Simulation summary

TlMnO(OH)3 (space group C2), double counting: following, kelvin: 600 / PBEsol+DMFT at 600 K / magnetic-ion contribution to the states at the poorer edge of the DMFT gap (0 if there is no gap or a wide band sets it): 36 %
Ca2AuSb (space group Fm-3m) / PBE / density: 6.21 g/cc / E_compound − E_competing phases: -16 meV atom⁻¹ / cohesive energy (E_coh): 3.31 eV/atom
UFeRuSi2 (space group P4/nmm) / r2SCAN / density: 9.36 g/cc / cohesive energy (E_coh): 5.76 eV/atom / density of states at the Fermi level: 0.578 per eV per atom
Eu2SiO4 (europium orthosilicate) (space group P21/m) / r2SCAN+U, with Eu²⁺ and U = 5 eV / position of the lowest unoccupied 4f level (r2SCAN+U): 12.9 eV / position of the highest occupied 4f level (r2SCAN+U): 2.4 eV
BaBiO3 (barium bismuthate) (space group Pm-3m) / PBE / magnetization M: 0.00 μB per atom
perovskite potassium magnesium trifluoride (space group Pm-3m) / r2SCAN / density: 3.17 g/cc / E_compound − E_competing phases: -24 meV atom⁻¹ / cohesive energy (E_coh): 4.62 eV/atom [expt.: density = 3.188 g/cm³ (cubic perovskite, 293 K, X-ray density)]
KBH4 (potassium tetrahydroborate) (space group P63mc) / PBE / density: 1.05 g/cc / E_compound − E_competing phases: 8 meV atom⁻¹ / cohesive energy (E_coh): 3.09 eV/atom [expt.: KBH4 (Fm-3m): density = 1.17 g/cm³]
double perovskite LiLa2TaO6 / HSE06 / calculated energy gap: 5.63 eV
Cs3AgFeO4 (space group C2/c) / r2SCAN / cell volume per atom: 21.8 Å³/atom
cubic CaAuBi / r2SCAN / ΔE_f: -0.81 eV/atom
FrCsTe (space group Pnma) / r2SCAN+rVV10 / calculated energy gap: 2.12 eV
Cs3LiPb4 (space group Pmmn) / HSE06 / calculated direct gap E_g^dir: 1.18 eV
Li4Sr3Ge2N6 (space group C2/m) / PBE / magnetization M: 0.00 μB per atom
AgCaTeF (space group P4/nmm) / r2SCAN+rVV10 / ΔE_f: -2.09 eV/atom
HoMgHO2 (space group R3m) / HSE06 (remark: 4f levels left out) / calculated energy gap: 5.27 eV
MgFeO2 (space group C2/m) / r2SCAN+U / ΔE_f: -2.23 eV/atom